DFT results

Mg_Al at the Σ11 (113)[1-10] STGB in L1₂ Al3Sc, boundary loaded with 0.9 solute atoms per nm² / LAK + Landauer transport (remark: the same calculation in r2SCAN missed its lab check on pure metals' clean boundaries; may not be converged) / specific resistance added to the clean boundary's -0.030 fΩ m² / specific resistance 1.75 fΩ m² / mean electron reflection probability 49.9 % / Landauer conductance per area 0.2860 ×10¹⁵ S/m²
the reaction Ni(iPr-amd)2* → Ni(CH3CH(CH2)NC(CH3)NCH(CH3)CH3)(iPr-amd)* + H* on Al/Ni-terminated NiAl(110) precovered with 4.9 C2H5 per nm², 1.64 nm² cell, iPr-amd: N,N'-diisopropylacetamidinate / harmonic transition-state theory on rev-vdW-DF2 (remark: this method missed its lab check on clean surfaces' barriers; the barrier may be too high, as the path starts above the reactants' lowest state; may be too fast, as any rise to the separated fragments isn't counted) / log10 of the forward rate constant in s⁻¹ (200 °C) -10.2 / log10 of the forward rate constant in s⁻¹ (300 °C) -6.4 / log10 of the forward rate constant in s⁻¹ (400 °C) -3.7 / log10 of the reaction probability per collision from the gas (300 °C, if the layer doesn't block it) -17.9
W on Hf's site beside a vacancy of S in free-standing monolayer 1T-HfS2 / r²SCAN+rVV10 (remark: a further charge may be stable) / most stable charge with Fermi level in mid gap 1 e
Mn in place of Ti paired with a vacancy of O at the head-to-tail 90° domain wall on (101) in tetragonal PbTiO3, charge 0, defect at non-polar parent-cell positions (0.5, 0.5, 0.5) and (0.5, 0.5, 0), wall coverage one defect per 89 Å² / r²SCAN on r²SCAN+rVV10 geometries (remark: not checked against measurements) / binding energy to the wall (positive if they attract) 0.328 eV / size of its energy difference between the two domains 0.033 eV
initially bare Al(100), after adsorbing 18.9 S per nm², 1.27 nm² cell / r²SCAN+rVV10 (remark: a rebuilt layer, which a real surface needn't reach; this method missed its lab check on level shifts) / work function 4.71 eV / change in work function from the unmodified surface 0.29 eV
a-InGaO (In:Ga = 1:5), O atom (neighbours Ga at 1.87 Å (which has 4 O), Ga at 1.90 Å (4 O), Ga at 2.03 Å (4 O); 2.38 Å from the defect) at an O vacancy (charge 0; the missing O was bonded to 1 In and 2 Ga; nearest metals Ga at 1.4 Å, In at 1.7 Å, Ga at 2.6 Å, Ga at 3.5 Å and Ga at 3.5 Å) / r²SCAN with half a core hole (remark: such values missed their lab check; a learned potential made the glass; includes a lasting rearrangement of the glass) / shift of the onset of the O K-edge absorption (relative to the same atom without the defect) -0.24 eV / shift of the centroid of the O K-edge absorption (relative to the same atom without the defect) -0.02 eV
O* + NH* → N* + OH* on Rh(100) / harmonic transition-state theory on RPBE//rev-vdW-DF2 / log10 of the forward rate constant in s⁻¹ (200 °C, per site at unit coverages) 3.0 / log10 of the forward rate constant in s⁻¹ (300 °C, per site at unit coverages) 4.6 / log10 of the forward rate constant in s⁻¹ (400 °C, per site at unit coverages) 5.7 / log10 of the backward rate constant in s⁻¹ (300 °C, per site at unit coverages) 4.8
amorphous oxide with a metal composition of In:Ga:Zn = 3:1:1, In atom (bonded to 5 O; 3.18 Å from the defect) at an O vacancy with one H 3.9 Å away (charge +1; as H on metal; the missing O was bonded to 1 In and 3 Zn; the metals nearest to the vacant site are Zn at 2.0 Å, Zn at 2.1 Å, Zn at 2.4 Å, In at 2.5 Å and In at 3.0 Å) / LAK on r²SCAN geometries (remark: such values missed their lab check, which had only other elements; a learned potential made the glass) / quadrupole coupling C_Q of ¹¹⁵In 254 MHz